Simulation summary

## ScAl3 (Pm-3m), Hf_Sc
RPBE results
remark: not checked against measurements
defect formation energy relative to the lowest-energy Hf site at the Al-rich limit where a native defect becomes spontaneous: 0.00 eV
defect formation energy relative to the lowest-energy Hf site at the Sc-rich limit where a native defect becomes spontaneous: 0.00 eV
relative formation energy of Hf (most stable site = 0) at chemical potentials midway between the two limits: 0.00 eV

## AlRu (Pm-3m), Hf_Al
RPBE results
remark: not checked against measurements
defect formation energy relative to the lowest-energy Hf site at the Ru-rich limit where a native defect becomes spontaneous: 0.00 eV
defect formation energy relative to the lowest-energy Hf site at the Al-rich limit where a native defect becomes spontaneous: 0.00 eV
relative formation energy of Hf (most stable site = 0) at chemical potentials midway between the two limits: 0.00 eV

## CoSi2 (Fm-3m), Hf_Si
DFT (PBEsol) results
remark: not checked against measurements
defect formation energy relative to the lowest-energy Hf site at the Co-rich limit where a native defect becomes spontaneous: 0.03 eV
defect formation energy relative to the lowest-energy Hf site at the Si-rich limit where a native defect becomes spontaneous: 0.46 eV
relative formation energy of Hf (most stable site = 0) at chemical potentials midway between the two limits: 0.25 eV

## TiSi2 (Fddd), Hf_Ti, lattice parameters ordered a < b < c
DFT (r2SCAN) results
remark: not checked against measurements
defect formation energy relative to the lowest-energy Hf site at the Ti-rich limit where a native defect becomes spontaneous: 0.00 eV
defect formation energy relative to the lowest-energy Hf site at the Si-rich limit where a native defect becomes spontaneous: 0.00 eV
relative formation energy of Hf (most stable site = 0) at chemical potentials midway between the two limits: 0.00 eV

## MoSi2 (I4/mmm), Hf_Mo
DFT (PBEsol) results
remark: not checked against measurements
defect formation energy relative to the lowest-energy Hf site at the Mo-rich limit where a native defect becomes spontaneous: 2.93 eV
defect formation energy relative to the lowest-energy Hf site at the Si-rich limit where a native defect becomes spontaneous: 0.00 eV
relative formation energy of Hf (most stable site = 0) at chemical potentials midway between the two limits: 0.00 eV